Crystal, Space group, Method, Theoretical band gap [eV]
YBr₃, P6₃/m, DD-r²SCANH with spin-orbit coupling, 4.94